First-principles data

Q: What does r2SCAN+rVV10 give for a neutral vacant sulfur site (Va_S) (site 2 of 8) in BePbZn6S8 (Cm) (32-atom supercell, elemental reference states)?
A: The formation energy is 3.83 eV.

Task: estimate the r²SCAN result for a neutral tin antisite on the zinc site (Sn_Zn) in ZnGa2SnN4 (I-4) (40-atom supercell, elemental reference states).
Answer: formation energy 3.38 eV

Task: estimate the r²SCAN result for a neutral vanadium antisite on the nickel site (next to 8 Ni, 2 Si and 2 V) in VNi6Si (P4/mmm) (32-atom supercell, elemental reference states).
Answer: formation energy 0.40 eV

Q: What does PET-OMat-S (machine-learned potential) give for a neutral tin antisite on the platinum site (Sn_Pt) (site 2 of 5) in TiPt12Sn3 (P4/mmm) (32-atom supercell, elemental reference states)?
A: The formation energy is 1.91 eV.

Q: What does r2SCAN+rVV10 give for a neutral indium antisite on the nickel site (In_Ni) (next to 4 In and 8 Ni) in ordered Ni3In0.5Ga0.5 (P4/mmm) (32-atom supercell, elemental reference states)?
A: The formation energy is 0.86 eV.

Task: estimate the r2SCAN+rVV10 result for a neutral vacant oxygen site (Va_O) (site 2 of 6) in CsP2H3O6 (P-1) (24-atom supercell, elemental reference states).
Answer: formation energy 3.69 eV

Q: What does r2SCAN+D3(BJ)+SOC give for a neutral niobium antisite on the scandium site (Nb_Sc) in ScNb2Si2 (P4/mbm) (30-atom supercell, elemental reference states)?
A: The formation energy is 0.15 eV.

Task: estimate the GGA-PBEsol result for a neutral aluminum antisite on the arsenic site (Al_As) (site 3 of 3) in InAl5As6 (P1) (36-atom supercell, elemental reference states) (remark: doubtful).
Answer: formation energy 3.52 eV

Q: What does HSE06 give for a neutral nickel antisite on the silver site (Ni_Ag) in NiAgIn4 (P4/mmm) (24-atom supercell, elemental reference states) (remark: doubtful: it includes the strain energy of another functional's geometry)?
A: The formation energy is -0.47 eV.

Q: What does r²SCAN give for a neutral vacant hafnium site (Va_Hf) (next to 4 Au, 6 Hf and 3 Zn) in Hf4AuZn3 (Pmm2) (32-atom supercell, elemental reference states)?
A: The formation energy is 2.49 eV.

Q: What does r2SCAN-L give for a neutral vacant tellurium site (Va_Te) (site 1 of 2) in Sc4SbTe3 (I4/mmm) (32-atom supercell, elemental reference states) (remark: doubtful: it includes the strain energy of another functional's geometry)?
A: The formation energy is 3.52 eV.

Q: What does r²SCAN give for a neutral vacant silicon site (Va_Si) in WMn2Si (P4/mmm) (32-atom supercell, elemental reference states)?
A: The formation energy is 3.95 eV.

Task: estimate the TM result for a neutral Se-on-S antisite (site 3 of 7) in Cd7HgS7Se (R3m) (48-atom cell, from the pure elements) (remark: doubtful: it includes the strain energy of another functional's geometry).
Answer: formation energy 0.17 eV

Q: What does SevenNet-0 (machine-learned potential) give for a neutral yttrium antisite on the scandium site (Y_Sc) in Mg2Y3Sc (P4/mmm) (54-atom supercell, elemental reference states)?
A: The formation energy is 0.00 eV.

Task: estimate the r2SCAN+SOC result for a neutral vacant zirconium site (Va_Zr) (5-fold site) in Zr5Sb3Se (P6_3/mcm) (36-atom supercell, elemental reference states) (remark: doubtful: it includes the strain energy of another functional's geometry).
Answer: formation energy 1.02 eV

Task: estimate the PET-MAD-S 1.6 (machine-learned potential) result for a neutral arsenic antisite on the gallium site (As_Ga) (site 1 of 2) in In2Ga2N3As (Cm) (32-atom supercell, elemental reference states).
Answer: formation energy 3.24 eV